(110) surface of molybdenum with a 2×1 superstructure of oxygen in threefold hollows at half-monolayer coverage, surface Mo atom (bonded to 2 O and 10 Mo, and to C of the adsorbate; 1.2 Å below the adsorbate-free surface's top heavy atom) beside reacted W(CO)6 (split into C5O5W (on Mo and O) and CO (on Mo)), coverage 0.89 per nm² by r2SCAN on r2SCAN+rVV10 geometries (remark: other products may be lower) -> Q_Bader of Mo (ground state) 0.66 e, Bader charge of Mo with the core hole (hole charge included) 0.20 e
InGaZnO4 with an amorphous structure, O atom (bonded to 2 Ga and 1 Zn; 3.69 Å from the defect) at interstitial H (charge -1; as a hydroxyl; nearest metals Ga at 2.6 Å, Zn at 2.6 Å, Zn at 2.7 Å, In at 3.0 Å and Ga at 3.2 Å) by r2SCAN meta-GGA (remark: not checked against measurements; a learned potential made the glass; it may ionize in a larger cell; metals trap two of the electrons, and in HSE06 such forms are almost never as stable as charge +1; includes a lasting rearrangement of the glass; without the cell's charged background, about 0.2 eV higher per unit of positive charge; with the core hole its sign may differ) -> initial-state O 1s core-level binding energy shift relative to the O average in the defect-free film 0.20 eV, initial-state oxygen 1s core-electron binding energy minus that of the same atom without the defect 0.12 eV
single Pd atom on freestanding h-BN monolayer with a 21.8° tilt grain boundary of pentagon-heptagon (5-7) pairs containing B-B bonds, where it lands from below by r2SCAN+rVV10 (remark: this method missed its lab check) -> height relative to the layer mid-plane (negative below) -1.82 angstrom
amorphous Si28B24N54C8H10 cell representing SiBCN with 8 at.% H, reaction Si-N + NH3 → Si-NH2 + H-N of one molecule with one Si-N bond, at one 1.74 Å bond picked as typical, with the attacked Si bonded to 4 N, and the leaving N to 1 B and 2 Si at angles of 116° and 121° to the bond, in the product by r2SCAN+rVV10 (remark: the glass is a bond-switching model; other bonds change too; the attacked bond doesn't fully break) -> d(Si–N) between the attacked and leaving atoms 1.99 angstrom, distance between the attacked Si and the N of the molecule 1.77 angstrom, internuclear distance r from the transferred H to the N of the attacking molecule 3.58 angstrom, r(leaving N···transferred H) 1.06 angstrom
gas-phase reaction TiF(OH)3 → TiF(OH)2 + OH by ωB97M(2)//PBE0-D3(BJ) (remark: not checked against measurements) -> BDE_298 440.8 kJ mol⁻¹
fluorinated Y2O3(111) surface of the bixbyite phase at a F coverage of 3.1 nm⁻², ligand transfer F* + Si(CH3)4 → CH3* + SiF(CH3)3, which hands CH3 to a top Y atom (originally bonded to 3 O and 3 F), 1.94 nm² cell by RPBE//r2SCAN+rVV10 (remark: r2SCAN+rVV10 missed its lab check on barriers) -> barrier height measured from the adsorbed state 3.32 eV, transition-state energy relative to the separated reactants 3.56 eV, energy barrier of the back reaction from the adsorbed products 2.15 eV, effective barrier including desorption, defined as the largest rise from any state to a later state 3.56 eV
hexagonal GaN, Mn(Ga)-V(Ga) complex, net spin 3 μB at charge -2 and 4 μB at charge -3 by HISS -> ΔQ (-2/-3) 1.45 amu^½ Å, maximum atomic displacement between charge states -2 and -3 0.21 angstrom
S substituting for Si at the coincidence interface of Pnma NiSi(010) with two sheets of graphene, substituting on the most open Si site, one solute atom per 1.13 nm², matched at 4:21 surface cells, rotated by 12.6°, graphene strained by 2.4% and 1% by r2SCAN+rVV10 (remark: not checked against measurements; an idealized interface, with no sites tried inside the graphene) -> energy change on moving the solute from a substitutional site in bulk NiSi to the segregation site -1.95 eV
the gas-phase dissociative electron attachment e⁻ + La(SiH3)3 → La(SiH3)2 + SiH3⁻ by r2SCAN-D4//ωB97X-D3(BJ) (remark: not checked against measurements) -> thermochemical threshold Eth(0 K) 0.89 eV
SiH4 on unpassivated AlN(10-10), coverage 1.08 per nm², intact by HSE06-D3//r2SCAN+rVV10 (remark: not checked against measurements; at best metastable, as a reacted form is lower in r2SCAN+rVV10) -> ΔE_ads (negative means binding) -0.71 eV
amorphous HfO2 with 6.7 OH per nm², reaction O-H* + Hf(MeCp)2Me(OMe) → O-Hf(MeCp)2(OMe)* + CH4 (Hf(MeCp)2Me(OMe) = methoxo(methyl)bis(methylcyclopentadienyl)hafnium) at a full inhibitor layer of trimethoxy(propyl)silane (bound by Si(nPr)(OMe)3 + H* → SiC5H13O2* + CH4O; 2.5 per nm²), less one molecule per cell,, 1.19 nm² cell by r2SCAN+rVV10 (remark: a spectator ligand has slipped on or left its metal; one patch of a glass that a learned potential made) -> transition-state Bader charge of the reacting O atom -1.30 e, transition-state Bader charge of the reacting H atom 0.55 e, transition-state Bader charge of the reacting Hf atom 2.43 e, transition-state Bader charge of the reacting C atom -0.47 e
parallel MoS2 bilayer whose stacking order changes from AbA BcB to AbA CaC as one layer slides over the other, at -2% biaxial strain, sites lettered from the bottom, anions in capitals by DFT-LDA (remark: not checked against measurements; the LDA lacks long-range dispersion) -> interlayer E_bind 12.41 meV Å⁻²
amorphous WO3 with 4.1 OH/nm² (model of the native oxide on W), reaction O-H* + MoF6 → O-MoF5* + HF, 1.46 nm² cell by rev-vdW-DF2//r2SCAN+rVV10 (remark: r2SCAN+rVV10 missed its lab check on barriers; one patch of a glass that a learned potential made) -> barrier height measured from the adsorbed state 0.94 eV, transition-state energy relative to the separated reactants 0.55 eV
the reaction SiHCl3* → SiCl3* + H* on Si-terminated NiSi2(111) by rev-vdW-DF2 -> TS Si···H distance (bond cleavage) 1.61 angstrom, TS imaginary mode frequency with a frozen slab (absolute value) 168 cm^-1, q_ads(TS), net Bader charge -0.33 e, ΔZPE‡ (forward) -0.09 eV
gaseous SbF2Br⁻, doublet, anion of: bromodifluoroantimony by ωB97X-D3(BJ) -> shortest distance from the central antimony atom to a ligand fluorine atom 1.933 angstrom, center-to-ligand d_max(Sb–F) 2.025 angstrom, distance between the antimony and bromine atoms 2.806 angstrom, min ∠Br-Sb-F 87 °, largest bromine–antimony–fluorine bond angle 173 °, angle subtended at Sb by two F atoms 87 °
CF3COOH on TiN(111) capped by 1 ML O in the N lattice sites of the next layer, coverage 1.08 per nm², reacted: split into C2O2F3 (on Ti) and H (on O), 1 O-H bond opened by r2SCAN+rVV10 (remark: not checked against measurements; an idealized termination; other products may be lower) -> energy change on reactive adsorption of the gas-phase molecule (negative if exothermic) -1.24 eV